{"compound": "a-HfO2 (6.7 OH/nm²)", "system": "inhibitor layer of hexafluoroacetylacetone (enol) (bound by Hhfac + OH* → C5HO2F6* + H2O), 1.19 nm² supercell", "method": "rev-vdW-DF2//r2SCAN+rVV10", "remark": "r2SCAN+rVV10 missed its lab check on layers' densities and losses; one patch of a glass that a learned potential made", "coverage at saturation, defined by site exhaustion or by further molecules gaining over 0.6 eV less than the first [molecules per nm²]": 2.5}
{"compound": "W(110) (clean surface)", "system": "inhibitor layer of 1,2,4-triazole (bound by triazole → C2H3N3*), 1.48 nm² supercell", "method": "optB88-vdW//r2SCAN+rVV10", "remark": "r2SCAN+rVV10 missed its lab check on layers' densities and losses; sensitive to the site", "coverage at saturation, defined by site exhaustion or by further molecules gaining over 2.5 eV less than the first [molecules per nm²]": 3.4}
{"compound": "amorphous Si3N4 with surface densities of 4.3 NH2 and 4.3 NH per nm²", "system": "inhibitor layer of 2,2,6,6-tetramethyl-3,5-heptanedione (enol) (bound by Hthd + NH2* → C11H19O2* + NH3), 1.16 nm² supercell", "method": "optB88-vdW//r2SCAN+rVV10", "remark": "r2SCAN+rVV10 missed its lab check on layers' densities and losses; one patch of a glass that a learned potential made; the slab has a lower form; this layer may not form", "coverage at saturation, defined by site exhaustion or by further molecules gaining over 0.6 eV less than the first [molecules per nm²]": 1.7}
{"compound": "methylated amorphous SiO2 (a model of SiOCH), with 2.8 Si-CH3 and 1.4 OH per nm²", "system": "inhibitor layer of CF3COOH (bound by CF3COOH + OH* → C2O2F3* + H2O), 1.45 nm² cell", "method": "HSE06-D3(BJ)//r2SCAN+rVV10", "remark": "r2SCAN+rVV10 missed its lab check on layers' densities and losses; another form might fill its gaps; one patch of a glass that a learned potential made; the slab may have a lower form; this layer may not form", "coverage at saturation, defined by site exhaustion or by further molecules gaining over 0.5 eV less than the first [molecules per nm²]": 0.7}
{"compound": "clean TiN(100) surface", "system": "inhibitor layer of chlorotrimethylsilane (bound by SiMe3Cl → SiC3H9* + Cl*), 1.78 nm² supercell", "method": "optB88-vdW//r2SCAN+rVV10", "remark": "r2SCAN+rVV10 missed its lab check on layers' densities and losses; its electronic state is in doubt", "coverage at saturation, defined by site exhaustion or by further molecules gaining over 0.5 eV less than the first [molecules per nm²]": 2.2}
{"compound": "Cu(111) (clean surface)", "system": "inhibitor layer of CF3COOH (bound by CF3COOH → C2O2F3* + ½ H2), 1.48 nm² supercell", "method": "optB88-vdW//r2SCAN+rVV10", "remark": "r2SCAN+rVV10 missed its lab check on layers' densities and losses", "coverage at saturation, defined by site exhaustion or by further molecules gaining over 0.5 eV less than the first [molecules per nm²]": 6.1}
{"compound": "a-Al2O3 (7.2 OH/nm²)", "system": "inhibitor layer of trimethoxy(phenyl)silane (bound by SiPh(OMe)3 + H* → SiC8H11O2* + CH4O), 1.11 nm² supercell", "method": "HSE06-D3(BJ)//r2SCAN+rVV10", "remark": "r2SCAN+rVV10 missed its lab check on layers' densities and losses; one patch of a glass that a learned potential made; sensitive to the site; the full layer is bonded otherwise than a lone molecule; the slab has a lower form", "coverage at saturation, defined by site exhaustion or by further molecules gaining over 1.2 eV less than the first [molecules per nm²]": 2.7}
{"compound": "Ru(0001)-(2×2)-O (0.25 ML, hcp sites)", "system": "inhibitor layer of aniline (bound by aniline → C6H6N* + ½ H2), 1.76 nm² supercell", "method": "RPBE//r2SCAN+rVV10", "remark": "r2SCAN+rVV10 missed its lab check on layers' densities and losses", "coverage at saturation, defined by site exhaustion or by further molecules gaining over 0.6 eV less than the first [molecules per nm²]": 3.4}
{"compound": "bare Mo(110)", "system": "inhibitor layer of FC6H4NH2 (bound by FC6H4NH2 → C6H5NF* + ½ H2), 1.54 nm² cell", "method": "rev-vdW-DF2//r2SCAN+rVV10", "remark": "r2SCAN+rVV10 missed its lab check on layers' densities and losses; the full layer is bonded otherwise than a lone molecule", "coverage at saturation, defined by site exhaustion or by further molecules gaining over 2.0 eV less than the first [molecules per nm²]": 2.6}
{"compound": "H/Si(100)-(2×1) at one H per dimer atom", "system": "inhibitor layer of acetic acid (bound by AcOH + H* → C2H3O2* + H2), 1.18 nm² supercell", "method": "rev-vdW-DF2//r2SCAN+rVV10", "remark": "r2SCAN+rVV10 missed its lab check on layers' densities and losses; this layer may not form", "coverage at saturation, defined by site exhaustion or by further molecules gaining over 0.5 eV less than the first [molecules per nm²]": 6.8}
{"compound": "hydroxylated wurtzite ZnO(0001), with 5.6 bridging OH per nm²", "system": "inhibitor layer of butanethiol (bound by BuSH + OH* → C4H9S* + H2O), 1.44 nm² cell", "method": "rev-vdW-DF2//r2SCAN+rVV10", "remark": "r2SCAN+rVV10 missed its lab check on layers' densities and losses", "coverage at saturation, defined by site exhaustion or by further molecules gaining over 1.0 eV less than the first [molecules per nm²]": 5.5}